Calculated properties

[PBE0-D3(BJ)] gaseous Li(nacnac), nacnac: N,N'-dimethyl-2,4-pentanediiminato: central-atom-to-ligand Li-N distance = 1.846 Å, IAO atomic charge at the Li centre = 0.85 e, central-atom Li charge from Bader charge analysis = 0.89 e